Compound; Symmetry; Case; Functional; Remark; Result
Hf₅Te₄; I4/m; Se_Te, 1 out of 12; r2SCAN; -; energy of substitution -0.6 eV
Au₄In₂Sb; P2₁/m; V_Au× (10-fold site), relative to the pure elements, supercell of 28 atoms; rev-vdW-DF2; doubtful: it includes the strain energy of another functional's geometry; formation enthalpy 0.5 eV
Sr₂AgAu₅Ga₈; I4mm; -; r2SCAN; doubtful: it includes the strain energy of another functional's geometry; formation enthalpy -0.4 eV atom⁻¹
Ir3Co; P-6m2; -; HSE06; -; computed energy band gap 0.0 eV
LaPdZn₂Si; Imm2; -; HSE06; doubtful: it includes the strain energy of another functional's geometry; formation enthalpy -0.7 eV atom⁻¹
W2Mo3S2Se8; -; Ta substituting for W (next to 6 Se) in a sheet, 25% Ta; r2SCAN+D3(BJ)-ATM; -; electron work function 5.5 eV
Sc₂Pt₂Ga₃Al; Cm; Sc_Pt× (next to 1 Al, 5 Ga and 3 Sc), relative to the pure elements, supercell of 32 atoms; PET-OMat-S (machine-learned potential); -; formation enthalpy 3.2 eV
V₂MoPd(110) surface; P4/mmm; 8.7 Å slab; r2SCAN; -; surface energy γ 2.3 J m-2
TiGa₂F₈(010) surface; C2/m; 10.3 Å slab; LDA; doubtful: it includes the strain energy of another functional's geometry; surface energy γ 0.6 J m-2
CoAsO4; Pnc2; neutral Co vacancy, 48-atom cell; r2SCAN; -; "computed maximum gap around the Fermi energy 0.370 eV; computed energy of the lowest unoccupied state relative to the highest occupied state 0.116 eV"
thortveitite-type Sc2Ge2O7; C2/m; V substituting for Ge, 1 in 6; PBEsol; -; computed energy of the lowest unoccupied state relative to the highest occupied state 0.075 eV
In8P3As5; P3m1; Al substituting for In (site 3 of 8), 1 in 24; LDA; doubtful: it includes the strain energy of another functional's geometry; energy of substitution -0.6 eV
GaAlAsSb(110) surface; Pmc2₁; 14.4 Å slab; HSE06; -; computed minimum direct energy gap 1.506 eV
cubic CaAuBi(110) surface; -; 4.8 Å slab; r2SCAN+SOC; -; surface energy γ 0.7 J m-2
AlGa2B3N6; P31m; -; LDA; doubtful: it includes the strain energy of another functional's geometry; formation enthalpy -0.9 eV atom⁻¹
V₇Pd; Im3̄m; -; mBEEF; doubtful: the average over energy may be far from the value at the Fermi level itself, and can even change the other way; D(E) averaged from about 0.4 eV below to about 0.4 eV above EF 1.245 states/eV per atom
YScTa₂O₈; C2; S_O (site 4 of 4), 1 out of 16; r2SCAN; -; energy of substitution 4.5 eV
Cs2PdTeO6; P-3m1; (11-20) surface, 12.8 Å film; HSE06; -; E_vac − E_VBM 7.0 eV
MgCdHgTe3; Cm; (010) surface, 4.6 Å film; HSE06; -; E_vac − E_CBM 3.2 eV
Rb₂TcCl₂I₄(110) surface; C2/m; 18.3 Å slab; r2SCAN+SOC; doubtful: it includes the strain energy of another functional's geometry; surface energy γ 0.1 J m-2
ordered Hf₀.₂₅Ti₁.₇₅N(010) surface; Imm2; 3.5 Å slab; PBEsol; -; surface energy γ 2.5 J m-2
Rb₂ReI₆; Fm3̄m; -; PBEsol; not the ground state; "maximum site-projected spin moment 2.114 μ_B; Poisson's ratio (Voigt–Reuss–Hill average) 0.294; longitudinal sound velocity vl (polycrystalline) 1.945 km s⁻¹; polycrystalline shear wave velocity 1.050 km s⁻¹; elastic Debye temperature θD 102.6 K"
Ir2Rh; P4/mmm; -; HSE06; -; D(E) averaged from about 0.4 eV below to about 0.4 eV above EF 0.800 states/eV per atom
LaScZn₂(110) surface; P4/mmm; 7.3 Å slab; AM05; -; electron work function 2.6 eV